DFT results

At the r2SCAN+D3(BJ) level, Nb2WTe6 (space group C2/m, #12) shows a density ρ of 7.880 g/cm^3, an avg. NN distance rNN of 2.723 Å, a cell parameter a of 17.54 Å, a unit-cell edge length b of 3.634 Å, a lattice constant c of 8.083 Å and a conventional unit cell angle β of 111.7 deg. According to PBEsol, Fe3Pt12Al (space group P4/mmm, #123) (remark: not the ground state) has a density ρ of 18.26 g/cm^3, an avg. NN distance rNN of 2.723 Å, a cell parameter a of 3.865 Å, a lattice constant c of 15.43 Å and an avg. NN distance at the Fe site (12 neighbors) of 2.729 Å. According to HSE06+D3, C10H10F6ClN2P (space group C2/m, #12) has a density ρ of 1.607 g/cm^3, an avg. NN distance rNN of 1.251 Å, a cell parameter a of 12.87 Å, a unit-cell edge length b of 6.650 Å, a lattice constant c of 8.383 Å and a conventional unit cell angle β of 102.7 deg. At the PBEsol level, MoRuCoAl (space group Pmmm, #47) shows a density ρ of 8.862 g/cm^3, an avg. NN distance rNN of 2.578 Å, a cell parameter a of 2.983 Å, a unit-cell edge length b of 4.205 Å, a lattice constant c of 4.227 Å and an avg. NN distance at the Mo site (8 neighbors) of 2.582 Å. At the r2SCAN level, Sn6Se5Te (space group P-3m1, #164) shows a density ρ of 6.116 g/cm^3, an avg. NN distance rNN of 3.023 Å, a cell parameter a of 4.291 Å, a lattice constant c of 21.03 Å and an avg. NN distance at the Sn site (6 neighbors) of 3.035 Å. According to r2SCAN, Ta2VMn3 (space group P63/mmc, #194) (remark: doubtful) has a density ρ of 11.38 g/cm^3, an avg. NN distance rNN of 2.565 Å, a cell parameter a of 4.993 Å, a lattice constant c of 7.809 Å and an avg. NN distance at the Mn site (12 neighbors) of 2.675 Å. At the r2SCAN level, Ag4Cu2Sn2SOTe6 (space group Cm, #8) shows a density ρ of 6.195 g/cm^3, an avg. NN distance rNN of 2.381 Å, a cell parameter a of 12.74 Å, a unit-cell edge length b of 8.559 Å, a lattice constant c of 7.914 Å and a conventional unit cell angle β of 90.29 deg. At the r2SCAN level, InB4N3P2 (space group R3m, #160) shows a density ρ of 4.307 g/cm^3, an avg. NN distance rNN of 1.746 Å, a cell parameter a of 3.043 Å, a lattice constant c of 37.78 Å and an avg. NN distance at the In site (4 neighbors) of 2.083 Å. According to PBEsol, CoAu2SnIn (space group P3m1) (spins alternating (10-10) planes) has a density ρ of 12.18 g/cm^3 and an avg. NN distance rNN of 2.658 Å. According to r2SCAN, Nb4Ru4CN3 (space group Pmm2) has a density ρ of 9.542 g/cm^3 and an avg. NN distance rNN of 2.090 Å. At the r2SCAN level, MgCu2WN4 (space group I-42m, #121) shows a density ρ of 6.776 g/cm^3, an avg. NN distance rNN of 1.932 Å, a cell parameter a of 4.635 Å, a lattice constant c of 8.925 Å and an avg. NN distance at the Cu site (4 neighbors) of 1.998 Å. At the r2SCAN level, NaLi2WF6 (space group R-3, #148) (remark: doubtful: a missing or small moment may come from starting with too little spin, or none) shows a density ρ of 4.676 g/cm^3, an avg. NN distance rNN of 1.958 Å, a cell parameter a of 5.191 Å, a lattice constant c of 15.28 Å and an avg. NN distance at the W site (6 neighbors) of 2.068 Å. According to r2SCAN, ZrMoN2 (space group R-3m, #166) has a density ρ of 8.081 g/cm^3, an avg. NN distance rNN of 2.228 Å, a cell parameter a of 3.198 Å, a lattice constant c of 14.98 Å and an avg. NN distance at the Zr site (6 neighbors) of 2.228 Å. According to r2SCAN, alumina (space group Pbca, #61) has a density ρ of 4.026 g/cm^3, an avg. NN distance rNN of 1.851 Å, a cell parameter a of 4.782 Å, a unit-cell edge length b of 5.042 Å, a lattice constant c of 13.96 Å and an avg. NN distance at the Al site (6 neighbors) of 1.919 Å. In experiments on Al2O3 (sapphire, R-3c), the density is 3.98 g/cm³ (293 K). According to r2SCAN, Nb8Fe (space group I4/mmm, #139) has a density ρ of 8.644 g/cm^3, an avg. NN distance rNN of 2.754 Å, a cell parameter a of 9.707 Å, a lattice constant c of 3.259 Å and an avg. NN distance at the Fe site (8 neighbors) of 2.729 Å. At the r2SCAN level, Mg4CuPdGe2 (space group P-6m2, #187) shows a density ρ of 4.844 g/cm^3, an avg. NN distance rNN of 2.685 Å, a cell parameter a of 4.333 Å, a lattice constant c of 8.695 Å and an avg. NN distance at the Cu site (11 neighbors) of 2.793 Å. According to r2SCAN, V4Mn (space group R-3m, #166) has a density ρ of 6.845 g/cm^3, an avg. NN distance rNN of 2.489 Å, a cell parameter a of 4.092 Å, a lattice constant c of 12.98 Å and an avg. NN distance at the Mn site (8 neighbors) of 2.507 Å. At the r2SCAN level, SnSiC2 (space group Pmm2, #25) shows a density ρ of 4.474 g/cm^3, an avg. NN distance rNN of 1.837 Å, a cell parameter a of 2.619 Å, a unit-cell edge length b of 3.119 Å, a lattice constant c of 7.763 Å and an avg. NN distance at the Sn site (2 neighbors) of 2.325 Å. At the PBEsol level, Sn3Ge3SeS3Te2 (space group P1) (P1 order with 38% unlike pairs) shows a density ρ of 5.753 g/cm^3, an avg. NN distance rNN of 2.685 Å, a cell parameter a of 8.117 Å, a unit-cell edge length b of 8.195 Å and a lattice constant c of 9.169 Å. According to HSE06+D3, BiInTe3 (space group R3m) has a density ρ of 7.131 g/cm^3, an avg. NN distance rNN of 2.988 Å, a cell parameter a of 4.309 Å, a lattice constant c of 30.70 Å and an average distance from the Te site to its first coordination shell of 3.071 Å. At the r2SCAN level, Hf3SnC4 (space group Pm, #6) shows a density ρ of 10.47 g/cm^3, an avg. NN distance rNN of 1.933 Å, a cell parameter a of 5.357 Å, a unit-cell edge length b of 3.119 Å, a lattice constant c of 6.669 Å and a conventional unit cell angle β of 92.46 deg. At the r2SCAN level, In2AlSe4 (space group P-421m, #113) shows a density ρ of 4.687 g/cm^3, an avg. NN distance rNN of 2.565 Å, a cell parameter a of 5.647 Å and a lattice constant c of 12.72 Å. According to PBEsol, Ca4NiAg3 (space group Pmm2) has a density ρ of 4.573 g/cm^3, an avg. NN distance rNN of 2.856 Å, a cell parameter a of 4.060 Å, a unit-cell edge length b of 4.451 Å, a lattice constant c of 10.90 Å and an avg. NN distance at the Ag site (2 neighbors) of 2.715 Å. According to PBEsol, CaMgAg3AuIn2 (space group R-3m, #166) has a density ρ of 8.595 g/cm^3, an avg. NN distance rNN of 2.850 Å, a cell parameter a of 4.763 Å and a lattice constant c of 48.06 Å. At the r2SCAN level, MoAu5 (space group P-62m) shows a density ρ of 17.38 g/cm^3, an avg. NN distance rNN of 2.809 Å, a cell parameter a of 4.948 Å, a lattice constant c of 4.869 Å and an avg. NN distance at the Au site (12 neighbors) of 2.902 Å. At the r2SCAN level, LaCd2SiN (space group Cmcm, #63) shows a density ρ of 6.766 g/cm^3, an avg. NN distance rNN of 2.422 Å, a cell parameter a of 3.934 Å, a unit-cell edge length b of 13.38 Å, a lattice constant c of 7.568 Å and an average distance from the Cd site to its first coordination shell of 2.244 Å. At the rev-vdW-DF2 level, HgMoF6 (space group Fm-3m, #225) (remark: doubtful) shows a density ρ of 2.429 g/cm^3, an avg. NN distance rNN of 2.037 Å and a cell parameter a of 10.39 Å. At the r2SCAN+D3(BJ) level, C6H12Se2 (space group P-1) shows a density ρ of 1.943 g/cm^3, an avg. NN distance rNN of 1.186 Å, a cell parameter a of 4.420 Å, a unit-cell edge length b of 9.613 Å, a lattice constant c of 10.87 Å and an average distance from the Se site to its first coordination shell of 1.870 Å. At the HSE06 level, Pb2ScBiO6 (space group Fm-3m, #225) shows a density ρ of 9.008 g/cm^3, an avg. NN distance rNN of 2.232 Å, a cell parameter a of 8.260 Å and an avg. NN distance at the Bi site (6 neighbors) of 2.058 Å. At the r2SCAN level, Zn4N2Se (space group Cmcm, #63) shows a density ρ of 6.691 g/cm^3, an avg. NN distance rNN of 2.143 Å, a cell parameter a of 3.294 Å, a unit-cell edge length b of 10.79 Å, a lattice constant c of 10.29 Å and an average distance from the Zn site to its first coordination shell of 2.152 Å. According to PBEsol, Zn4Sn2SeTe5 (space group P3m1) has a density ρ of 6.901 g/cm^3, an avg. NN distance rNN of 2.845 Å, a cell parameter a of 4.102 Å, a lattice constant c of 20.08 Å and an avg. NN distance at the Zn site (6 neighbors) of 2.836 Å. According to PBEsol, Fe3Co4Sn (space group P4/mmm) has a density ρ of 9.100 g/cm^3, an avg. NN distance rNN of 2.459 Å, a cell parameter a of 4.022 Å, a lattice constant c of 5.887 Å and an avg. NN distance at the Sn site (8 neighbors) of 2.564 Å.